Simulation summary

Ag substituting for Mo in γ-MoC (P-6m2) (1 in 18) was studied in MS-B86bl (remark: doubtful: it includes the strain energy of another functional's geometry), where its substitutional energy equals 5.18 eV.